Calculated properties

Compound, Symmetry, System, Theory, Remark, Result
Al₃B₄N₆As, R3m, "germanium substituting for boron (site 1 of 4), x_Ge = 25%", DFT-r2SCAN, -, N(E) within ~0.4 eV of E_F 0.160 states/eV per atom
FeMnCaSi₂, I-4m2, "germanium substituting for silicon, x_Ge = 10%", HSEsol, doubtful: the cell isn't fully relaxed, N(E) within ~0.4 eV of E_F 0.355 states/eV per atom; spin polarization ratio near the Fermi energy -11.30 %; net spin magnetization integrated over the cell 33.82 μ_B; largest local magnetic moment (spin contribution) 3.942 μ_B
Au₄CoFe, Pm, -, DFT-r2SCAN, -, N(E) within ~0.4 eV of E_F 0.562 states/eV per atom; spin polarization ratio near the Fermi energy -51.75 %; largest local magnetic moment (spin contribution) 3.280 μ_B
FeNb₄P, P4/mcc, "neutral antisite phosphorus on the iron sublattice, 24-site supercell", DFT-r2SCAN, -, N(E) within ~0.4 eV of E_F 0.803 states/eV per atom
Al₇Ti₈Ge, Fmmm, pair in the middle configuration, HISS, -, N(E) within ~0.4 eV of E_F 0.474 states/eV per atom
Zn₂Cu₂Sr₃As₄, P-3m1, -, DFT-HSE06, -, N(E) within ~0.4 eV of E_F 0.014 states/eV per atom
Ti3AgCu4, Pmm2, -, v2-sregTM, -, N(E) within ~0.4 eV of E_F 0.803 states/eV per atom
Sn₂Cu₂AuPd, Imma, -, OFR2, doubtful, N(E) within ~0.4 eV of E_F 0.356 states/eV per atom
InHfSc₂C, P4/mmm, "neutral antisite hafnium on the indium sublattice, 30-site supercell", OFR2, -, N(E) within ~0.4 eV of E_F 0.531 states/eV per atom
Pd₂Si, P31m, -, DFT-HSE06, -, N(E) within ~0.4 eV of E_F 0.176 states/eV per atom
PbMgCs₂AsP, Pmm2, -, DFT-HSE06, -, N(E) within ~0.4 eV of E_F 0.168 states/eV per atom
La2Ir4ZnGe3, P-4m2, -, vdW-DF3-opt2, -, N(E) within ~0.4 eV of E_F 0.543 states/eV per atom
Hf5Co2Au, I4/mcm, "neutral Hf interstitial, 32-atom cell", DFT (LDA), -, N(E) within ~0.4 eV of E_F 0.932 states/eV per atom
B11 TiAg, P4/nmm, "Mg substituting for Ti, 1 in 16", DFT-PBEsol, -, N(E) within ~0.4 eV of E_F 0.619 states/eV per atom
Zr3Co2Cu3, P31m, -, DFT-r2SCAN, -, N(E) within ~0.4 eV of E_F 0.781 states/eV per atom
RhCoCuAl3, C2, -, optB88-vdW, -, N(E) within ~0.4 eV of E_F 0.461 states/eV per atom
VTiO₄, Pmc2₁, "neutral vanadium vacancy, 24-site supercell", DFT-PBEsol, -, N(E) within ~0.4 eV of E_F 0.072 states/eV per atom; spin polarization ratio near the Fermi energy -32.09 %; net spin magnetization integrated over the cell 1 μ_B; largest local magnetic moment (spin contribution) 0.548 μ_B
Ag2ZnAsS4, I-4, "Ge substituting for As, 1 in 4", DFT-r2SCAN, "doubtful: the cells may differ in a second way, such as a distortion that only some of them made, so their differences needn't come from the stated change", N(E) within ~0.4 eV of E_F 0.173 states/eV per atom
SrLa2Ag2Al7, C2/m, "neutral H interstitial, 36-atom cell", vdW-DF-cx, -, N(E) within ~0.4 eV of E_F 0.419 states/eV per atom
CrN, I4/mmm, "cadmium substituting for chromium, substituted fraction x = 1/16", r2SCAN+rVV10, -, N(E) within ~0.4 eV of E_F 0.372 states/eV per atom; spin polarization ratio near the Fermi energy -9.63 %; net spin magnetization integrated over the cell 3.458 μ_B; largest local magnetic moment (spin contribution) 2.450 μ_B
AlZnIr₂, P4/mmm, "neutral antisite aluminum on the zinc sublattice, 32-site supercell", DFT-HSE06, -, N(E) within ~0.4 eV of E_F 0.176 states/eV per atom
Ti₂ZrHfSi₈, Pmm2, "scandium substituting for zirconium, substituted fraction x = 1/4", HSE12, -, N(E) within ~0.4 eV of E_F 0.174 states/eV per atom
NbTaY₂Si₂, P-4m2, "neutral interstitial tantalum, 24-site supercell", DFT-PBEsol, -, N(E) within ~0.4 eV of E_F 0.647 states/eV per atom
SnIr₂La₅, Fmmm, "bismuth substituting for tin, substituted fraction x = 1/4", AM05, -, N(E) within ~0.4 eV of E_F 0.982 states/eV per atom
PbZr₂O₂, I4/mmm, "neutral antisite zirconium on the lead sublattice, 25-site supercell", r2SCAN+rVV10, "doubtful: the average over energy may be far from the value at the Fermi level itself, and can even change the other way", N(E) within ~0.4 eV of E_F 0.449 states/eV per atom
Pt₁₆ZrHf, C2/m, -, DFT-r2SCAN, -, N(E) within ~0.4 eV of E_F 0.812 states/eV per atom; excess enthalpy over a mechanical mixture of I4/mmm HfPt₈ and I4/mmm ZrPt₈ 0.106 meV/atom
GaY₈Te₄S₃, R-3m, -, vdW-DF, -, N(E) within ~0.4 eV of E_F 0.395 states/eV per atom
AuRh₂Y₅, Fmmm, "cadmium substituting for gold, substituted fraction x = 1/4", DFT-HSE06, -, N(E) within ~0.4 eV of E_F 0.680 states/eV per atom
ZrNi4In, F-43m, -, SOGGA, -, N(E) within ~0.4 eV of E_F 0.829 states/eV per atom
In₃Se₄, -, "lead substituting for indium (6-fold site) in a sheet, substituted fraction x = 1/12", r2SCAN+rVV10, -, N(E) within ~0.4 eV of E_F 0.177 states/eV per atom
NpCo2Si2, I4/mmm, "Ge substituting for Si, 1 in 10", vdW-DF2, not the ground state, N(E) within ~0.4 eV of E_F 1.233 states/eV per atom; spin polarization ratio near the Fermi energy 48.83 %; net spin magnetization integrated over the cell 19.12 μ_B; largest local magnetic moment (spin contribution) 3.386 μ_B
In₅N₂PAs₂, Imm2, "neutral indium vacancy (next to 3 N), 30-site supercell", DFT-PBEsol, -, N(E) within ~0.4 eV of E_F 0.328 states/eV per atom